formula; symmetry; case; theory; remark; result
monoclinic HfO2; P21/c; C on O's site next to Sn on Hf's site, on the O site with 3 Hf neighbours at a mean 2.08 Å, net spin 2 μB at charge 0 and 1 μB at charge -1, in a metastable form at charge -1; r²SCAN + one-dimensional multiphonon theory with HSE06 coupling; "one charge is never the lowest (negative U); the spin is unsure; the host also self-traps holes; other routes probably dominate; such values missed their lab check badly, and real capture can be far faster"; σp (direct multiphonon, 300 K, q = -1) 3.3e-20 cm²
a single Mo adatom on Cu(110) under 3% of biaxial compression; -; -; transition-state theory on RPBE with r²SCAN+rVV10's prefactor; "not checked against measurements; the adatom is metastable, as it's lower once it enters or rearranges the surface; the adatom is partly embedded, or the surface buckles under it; the prefactor is assumed, and may be tenfold off; only a scale, as the barrier is under 3 kT"; "per-path rate constant for adatom exchange with a surface atom at 25 °C 1.8e+12 s⁻¹; per-path rate constant for adatom exchange with a surface atom at 100 °C 2.4e+12 s⁻¹; per-path rate constant for adatom exchange with a surface atom at 250 °C 3.4e+12 s⁻¹; per-path rate constant for adatom exchange with a surface atom at 400 °C 4e+12 s⁻¹"
amorphous phase of In-Ga-Zn-O with 1:3:6 cation stoichiometry; -; "O atom (bonded to 3 Ga; 3.09 Å from the defect) at an O vacancy holding one H (charge -1; as H on metal; the missing O was bonded to 1 Ga and 3 Zn; nearest metals Zn at 1.9 Å, Zn at 2.0 Å, Ga at 2.1 Å, Zn at 2.7 Å and Ga at 2.8 Å)"; LAK on r²SCAN geometries; "such values missed their lab check; a learned potential made the glass; metals trap two of the electrons, and in HSE06 such forms are almost never as stable as charge +1"; ¹⁷O quadrupole coupling constant (C_Q) 4.80 MHz
amorphous In-Ga-O with In:Ga = 1:2; -; "In atom (bonded to 5 O; to 6 O without the defect; 2.90 Å from the defect) at interstitial H (charge -1; as a hydroxyl; nearest metals Ga at 2.5 Å, In at 2.6 Å, Ga at 2.8 Å, In at 2.9 Å and Ga at 2.9 Å)"; r²SCAN; "such values missed their lab check, which had only other elements; a learned potential made the glass; metals trap two of the electrons, and in HSE06 such forms are almost never as stable as charge +1; includes a lasting rearrangement of the glass"; "¹¹⁵In NQCC (C_Q) 162 MHz; EFG asymmetry parameter η 0.71"
bare monoclinic ZrO2(-111); -; "Si atom (in C3H9Si; bonded to 3 C, and to O of the surface) of reacted SiMe3(OMe) (split into C3H9Si (on O) and CH3O (on Zr)), coverage 0.75 per nm²"; r²SCAN ΔSCF on r²SCAN+rVV10 geometries; "not checked against measurements; other products may be lower"; "core-level Si 2p3/2 binding-energy shift (relative to Si bonded to O and 3 C in gaseous SiMe3(OMe)) -0.30 eV; initial-state part of the Si 2p3/2 shift (relative to Si bonded to O and 3 C in gaseous SiMe3(OMe)) 0.84 eV; final-state (screening) part of the Si 2p3/2 shift (relative to Si bonded to O and 3 C in gaseous SiMe3(OMe)) -1.14 eV"
V₂AlC; No. 194; MAX phase, [1̄21̄0] shear in the (101̄0) plane with the other five stress components relaxed; r²SCAN; -; "Al–Al distance for the most elongated Al–Al neighbor pair under 17.5% shear strain 3.167 Å; Al–Al distance for the most elongated Al–Al neighbor pair under 21% shear strain 3.235 Å; Al–Al distance for the most elongated Al–Al neighbor pair under 24.5% shear strain 3.305 Å; Al–Al distance for the most elongated Al–Al neighbor pair under 26.2% shear strain 3.340 Å; Al–Al distance for the most elongated Al–Al neighbor pair under 28% shear strain 3.377 Å"
ZnSnO₃ in non-crystalline form; -; reaction Sn-O + HF → Sn-F + H-O of one molecule with one Sn-O bond, one representative site: d(Sn–O) = 2.08 Å, attacked Sn neighbors 6 O, leaving O neighbors 2 Zn + 2 Sn, ∠Sn–O–X = 100°, 102°, 129° from this bond; rev-vdW-DF2 on r²SCAN+rVV10 geometries; "the same calculation in r2SCAN+rVV10 missed its lab check on reaction energies; a learned potential made the glass; other bonds change too; the search is unsure in glasses with a metal; the molecule falls apart with no barrier; the attacked bond doesn't fully break; includes a lasting rearrangement of the glass"; reaction energy ΔE referenced to the isolated molecule and the bare glass, negative if favorable 0.00 eV
SiCO glass without hydrogen (carbon content 9 at.%, represented by Si₄₂C₁₀O₆₄); -; reaction Si-O + HBr → Si-Br + H-O of one molecule with one Si-O bond, one typical bond, r = 1.66 Å, θ(Si–O–Si) = 129°, nearest neighbors of attacked Si: 3 O and 1 C, of leaving O: 2 Si; PBE0-D3(BJ) on r²SCAN+rVV10 geometries; "the glass is a bond-switching model; the attacked bond doesn't fully break"; "calculated electronic gap of the cell at k = 0 in the transition state (TS) 6.26 eV; calculated Eg (supercell, Γ, product state) 6.36 eV"
beta-Ga₂O₃; No. 12; Ca–In complex (Ca_Ga–In_Ga), charge +1, spin 1, on the Ga site with 6 O at a mean 2.00 Å and the Ga site with 6 O at a mean 2.00 Å, about C1 symmetry, nucleus: Ca with 6 O at 2.13 to 2.32 Å, part of the defect, 2.32 Å from the atom with the most spin; DD-PBE0 on HSE06 geometries; -; "⁴³Ca nuclear quadrupole coupling constant 4.56 MHz; N↑ − N↓ in the atom's Voronoi cell -0.003 electrons"
solid Cr(C14H17)2 (C14H17 has SMILES Cc1cc2c(C)c(C)c(C)c(C)c2[cH-]1); -; crystalline molecular solid, C2/c symmetry, primitive-cell Z = 2; rev-vdW-DF2; -; "mass per unit volume 1.340 g/cc; lattice constant along the unique axis 13.453 Å"
Al2O3 on 4H-SiC(0001); -; "Al atom (bonded to 1 H at 1.76 Å and 4 O at 1.78 to 1.96 Å; bonded to the added H; 1.6 Å into the amorphous Al2O3 from the interface at the Si face (0001) of 4H-SiC) at interstitial H (charge -1; 2.8 Å into the amorphous Al2O3 from the interface at the Si face (0001) of 4H-SiC) in a stack"; HSE06 ΔSCF; "atoms' shifts narrowly missed their lab check; one small model of the interface; includes a wider rearrangement of the stack; atoms move off their sites; the frozen core made Al's shifts 12% off in test molecules"; Al 2p binding energy shift with respect to the same atom without the defect -1.12 eV
the aqueous cleavage of the Al-P bond of Al(OH)2(H2O)-PH2 (a cluster model of AlP) by HCl; -; 3 further explicit waters, etchant at 1 mol/L, its parts already together, a path on which the metal first binds the new group; ωB97M-V/SMD//B3LYP-D4; "this method missed its lab check; includes the metal's uptake of water; the metal may hold too few waters"; "relative Gibbs energy of the pre-reactive complex (25 °C, separated reactants as zero) -27.2 kJ/mol; ΔG of TS1 for Al-Cl bond formation at 25 °C with respect to the separate reactants -7.6 kJ/mol; ΔG of the first intermediate (bond unbroken, new non-aqua ligand on the metal) vs. separated reactants at 25 °C -28.5 kJ/mol; relative Gibbs energy of TS2 (hydrogen transfer, 25 °C, separated reactants as zero) 16.3 kJ/mol; G(INT2) − G(separated reactants) at 25 °C (bond intact, new non-aqua ligand on the metal) -72.0 kJ/mol; Gibbs free energy change from the separated reactants to the product complex at 25 °C -101.1 kJ/mol"
HfZrO4; Pc; Au on Hf's site, net spin 1 μB at charge 0 and 0 μB at charge -1; HISS; "the host also self-traps holes; such barriers missed their lab check, and real ones can be far lower"; "classical h⁺ capture barrier (CCD curve crossing, q_initial = -1) 0.13 eV; Marcus barrier for valence-band hole capture by the -1 charge state 0.09 eV"
a single Pd adatom on Mo(100); -; -; GGA-PBEsol; the same calculation in r2SCAN+rVV10 missed its lab check on metal adatoms; energy change on adsorbing an isolated atom on the surface (negative if bound) -5.047 eV
amorphous In2O3; -; reaction In-O + HBr → In-Br + H-O of one molecule with one In-O bond, at one 2.23 Å bond picked as typical, with the attacked In bonded to 6 O, and the leaving O to 4 In at angles of 101°, 103° and 114° to the bond; r²SCAN+rVV10; "a learned potential made the glass; the molecule falls apart with no barrier; the attacked bond doesn't fully break; the gap nearly closes, so one determinant may be unreliable"; calculated Eg (supercell, Γ, product state) 0.41 eV
α-cristobalite SiO2(101) with 4.9 single silanols per nm²; -; "band of the Si-O stretch of O bonded to Hf and Si (mixed with the Hf-O stretch of O bonded to Hf and Si; one mode per cell) at the reacting site before the step O-HfI3* + H2S → O-HfI2(SH)* + HI (earlier: HfI4 binds at O-H and loses I as HI), 1.6 nm² cell"; GGA-PBEsol; -; average bond length for the stretching mode 1.632 Å
reaction Ni(CH3N(CH3)CH2C(CH3)O)* → Ni* + CH3N(CH3)CH2C(CH3)O* on Ni/Si-terminated NiSi(010) (axes b < a < c); -; -; RPBE//rev-vdW-DF2; the barrier may be too low, as DFT didn't follow the whole path; activation energy from the adsorbed reactant 0.61 eV
Zn and Ti co-doped wurtzite AlN (8.33% and 8.33% of cation sites, respectively); -; (0001)-oriented film at -3% epitaxial strain, biaxial, one Al₄₀Zn₄Ti₄N₄₈ special quasirandom structure, uniform switching through the hexagonal layered (h-BN-type) phase; GGA-PBEsol; "the same calculation in r2SCAN+rVV10 missed its lab check; real films switch at far lower fields"; "intrinsic Ec from the steepest slope of the path (forward) 43.4 MV/cm; theoretical intrinsic coercivity from the steepest slope of the polarization-reversal path, backward 43.0 MV/cm"
entrance complex for the ZrF₃ + SiCl₃F abstraction channel of the gas-phase ZrF₄ + SiCl₃ reaction; -; doublet state; ωB97X-D3(BJ); -; "length of the Zr–F bond that is cleaved in the reaction 1.93 Å; Mayer bond order of the Zr–F bond broken in the reaction 0.81; Si–F separation for the bond created by the reaction 2.81 Å; MBO of the Si–F bond that forms in the reaction 0.05"
amorphous In-Ga-Zn oxide (In:Ga:Zn = 5:1:3); -; "O atom (bonded to 2 In and 2 Zn; 3.46 Å from the defect) at an O vacancy (charge +2; the missing O was bonded to 2 In and 1 Ga; nearest metals In at 1.4 Å, In at 2.5 Å, Zn at 2.9 Å, Ga at 3.0 Å and Zn at 3.3 Å)"; LAK on r²SCAN geometries; "such values missed their lab check; a learned potential made the glass; includes a lasting rearrangement of the glass"; ¹⁷O quadrupole coupling constant (C_Q) -2.54 MHz
rutile SnO₂; -; Ca on the Sn site, minimum-energy configuration at every charge state; HSE; not checked against measurements; "double acceptor level (−/2−) above Ev 1.15 eV; linear pressure coefficient of ε(-1/-2) − E_VBM -1 meV/GPa; pressure coefficient of EC − ε(-1/-2) 56 meV/GPa"
wurtzite GaN; No. 186; Li–O complex (Li_Ga–O_N), charge +1, spin 1, about C1 symmetry, nucleus: Ga with 4 N at 1.93 to 1.95 Å, 1.95 Å from the atom with the most spin, the 3rd highest in isotropic coupling's size of 3 such; HSE; the isotropic part lacks core polarization; "A_iso(⁶⁹Ga) -50.9 MHz; ⁶⁹Ga anisotropic hyperfine parameter b (A∥ = a + 2b) 0.98 MHz"
amorphous phase of In-Ga-Zn-O with 1:1:4 cation stoichiometry; -; "O atom (bonded to 1 In, 1 Ga and 1 Zn; to 1 In, 1 Ga and 2 Zn without the defect; 2.29 Å from the defect) at an O vacancy holding one H (charge -1; as H on metal; the missing O was bonded to 2 Ga and 2 Zn; nearest metals Zn at 1.3 Å, Ga at 1.9 Å, Ga at 2.4 Å, Zn at 2.5 Å and Zn at 2.9 Å)"; LAK on r²SCAN geometries; "such values missed their lab check; a learned potential made the glass; metals trap two of the electrons, and in HSE06 such forms are almost never as stable as charge +1"; ¹⁷O quadrupole coupling constant (C_Q) 3.94 MHz
amorphous Al₂O₃ film on a monolayer of WSe₂; -; "Al atom (bonded to 4 O at 1.71 to 1.89 Å; 1.7 Å from the defect's centre; 2.0 Å into the amorphous Al2O3 from the interface) at an O dangling bond (backed by two Al) (charge -1; 1.3 Å into the amorphous Al2O3 from the interface) in a stack"; HSE06 on HSE06+D3(BJ) geometries; one small model of the interface; q_Al (IAO, ground state) 1.33 e